First-principles data

We ran PBEsol on B20 RuSi (+1% uniaxial strain along [110], other dimensions held) (remark: without LO-TO splitting) and found that its top optical phonon is 444 cm-1.
When NaRhTe2 (R-3m) is calculated with PET-OMat-S (machine-learned potential) (remark: without LO-TO splitting), the top optical phonon is 192 cm-1.
We ran vdW-DF2 on hexagonal diamond Sn (P63/mmc) (-1.5% biaxial strain in the (0001) plane, other dimensions held) (remark: without LO-TO splitting) and found that its top optical phonon is 169 cm-1. Experimentally, unstrained Sn (β-Sn, I41/amd) has a highest zone-centre phonon of 132.5 cm⁻¹ (Γ5 mode, neutron scattering).
When Cu2GaBS4 (I-4) (+1.5% uniaxial strain along [100]) is calculated with PET-OMAD-S+D3(BJ) (machine-learned potential) (remark: without LO-TO splitting), the top optical phonon is 634 cm-1.